First-principles data

| formula | case | method | remark | overall reaction energy per removed atom [eV] |
|---|---|---|---|---|
| amorphous Al2O3 with 7.2×10¹⁴ F atoms/cm² | reaction Al* + 3 F* + 3 SiCl4(g) → Al vacancy + AlCl3(g) + 3 SiFCl3(g) at a top Al atom (originally bonded to 2 O and 2 F), 1.11 nm² cell | RPBE//r²SCAN+rVV10 | r2SCAN+rVV10 missed its lab check on which materials etch; one patch of a glass that a learned potential made; the surface is metastable, as it has a lower form | 0.99 |
| HfF4(100) surface | reaction Hf* + 4 F* + 3 HI(g) → Hf vacancy + HfFI3(g) + 3 HF(g) at a top Hf atom (originally bonded to 6 F), 1.52 nm² cell | r²SCAN+rVV10 | this method missed its lab check on which materials etch | 4.62 |